Simulation summary

Q: What does r2SCAN give for K3TcO4 (space group Pmn21)?
A: The energy offset between the first and second valence bands is 0.04 eV.

Q: What does r2SCAN give for BaYMgNbO6 (space group P1)?
A: The energy offset between the first and second valence bands is 0.10 eV.

Task: estimate the r2SCAN+rVV10 result for C5H5BrClN (space group Pca21).
Answer: energy offset between the first and second valence bands 0.00 eV

Task: estimate the r2SCAN+rVV10 result for LaYO2Br2 (space group P4mm).
Answer: energy offset between the first and second valence bands 0.00 eV

Q: What does r2SCAN+rVV10 give for silver aluminum telluride (space group Pmn21)?
A: The energy offset between the first and second valence bands is 0.80 eV.

Q: What does r2SCAN give for CaIn2F8 (space group C2/m)?
A: The energy offset between the first and second valence bands is 0.05 eV.

Task: estimate the r2SCAN result for Na4WO2N2 (space group P-1).
Answer: energy offset between the first and second valence bands 0.00 eV

Q: What does r2SCAN give for calcium tetraborate (space group Pmn21)?
A: The energy offset between the first and second valence bands is 0.00 eV.

Task: estimate the r2SCAN result for ErPN2 (space group P21/m).
Answer: energy offset between the first and second valence bands 2.17 eV

Task: estimate the r2SCAN+rVV10 result for KCdZnCl5 (space group C2/c).
Answer: energy offset between the first and second valence bands 0.06 eV

Task: estimate the r2SCAN result for CePa2O7 (space group R-3m).
Answer: energy offset between the first and second valence bands 0.32 eV

Task: estimate the r2SCAN result for ZrIrCuSn (space group F-43m).
Answer: energy offset between the first and second valence bands 0.00 eV

Q: What does r2SCAN give for Bi6O8S (space group R-3)?
A: The energy offset between the first and second valence bands is 0.00 eV.

Q: What does r2SCAN give for CuZn2AlSe4 (space group I-42m)?
A: The energy offset between the first and second valence bands is 0.05 eV.

Q: What does r2SCAN give for YTaON2 (space group Pnma)?
A: The energy offset between the first and second valence bands is 0.00 eV.

Q: What does r2SCAN give for Cd(HF2)2 (space group Fddd)?
A: The energy offset between the first and second valence bands is 0.00 eV.

Task: estimate the r2SCAN result for wurtzite gallium arsenide.
Answer: energy offset between the first and second valence bands 0.00 eV

Q: What does r2SCAN give for bismuth trifluoride (space group Pnma)?
A: The energy offset between the first and second valence bands is 0.00 eV.

Task: estimate the r2SCAN result for C-type lutetium oxide.
Answer: energy offset between the first and second valence bands 0.00 eV

Task: estimate the r2SCAN result for PtSnS (space group Pca21).
Answer: energy offset between the first and second valence bands 0.16 eV

Q: What does r2SCAN+rVV10 give for CsK2BiCl6 (space group C2/c)?
A: The energy offset between the first and second valence bands is 0.00 eV.

Q: What does r2SCAN+rVV10 give for Ba2AlAsSe5 (space group Pnma)?
A: The energy offset between the first and second valence bands is 0.00 eV.

Task: estimate the r2SCAN+rVV10 result for FrScS2 (space group R-3m).
Answer: energy offset between the first and second valence bands 0.00 eV

Task: estimate the r2SCAN+rVV10 result for BaBi2S4 (space group Cmcm).
Answer: energy offset between the first and second valence bands 0.11 eV

Task: estimate the r2SCAN result for Ag3BiS3 (space group R3c).
Answer: energy offset between the first and second valence bands 0.98 eV

Q: What does r2SCAN+rVV10 give for CsKS3 (space group Cmc21)?
A: The energy offset between the first and second valence bands is 0.00 eV.

Task: estimate the r2SCAN+rVV10 result for C8H17NO2 (space group P21).
Answer: energy offset between the first and second valence bands 0.00 eV

Task: estimate the r2SCAN+rVV10 result for PaI4F (space group I4/m).
Answer: energy offset between the first and second valence bands 0.22 eV

Task: estimate the r2SCAN+rVV10 result for C14H8Br2 (space group P21).
Answer: energy offset between the first and second valence bands 0.00 eV

Task: estimate the r2SCAN result for Na2TiO2S (space group C2/c).
Answer: energy offset between the first and second valence bands 0.11 eV

Q: What does r2SCAN+rVV10 give for Fr2SnCl6 (space group Fm-3m)?
A: The energy offset between the first and second valence bands is 0.00 eV.

Task: estimate the r2SCAN result for Ga3Al2P3S3 (space group Pmm2).
Answer: energy offset between the first and second valence bands 0.04 eV